DFT results

When a nearest-neighbor As_N–Sc_Ga pair in α-GaN (charge +2, spin 1, about Cs symmetry, nucleus: Ga with 4 N at 1.92 to 1.97 Å, 5.01 Å from the atom with the most spin, mean of 2 alike) is calculated with PBEsol on HSE06 geometries (remark: rough, as it's sensitive to the k-mesh; the isotropic part lacks core polarization), the isotropic hyperfine parameter a(⁶⁹Ga) is -4.77 MHz and the b(⁶⁹Ga) (axial hf term, A∥ = a + 2b) is 2.46 MHz.